Calculated properties

pyrochlore bismuth stannate in Fd-3m, No. 227, +2% biaxial strain in the (110) plane by PET-OMAD-S (machine-learned potential) → volume 13.9 Å³ per atom
Hf2IrGe2 in P4/mbm, No. 127 by vdW-DF2 (remark: doubtful: it includes the strain energy of another functional's geometry) → energy of formation -0.35 eV per atom